{"compound": "trigonal Al₆P₂AsSb₃", "space_group": "P3m1", "method": "r²SCAN+rVV10", "heat of formation [eV atom⁻¹]": -0.39}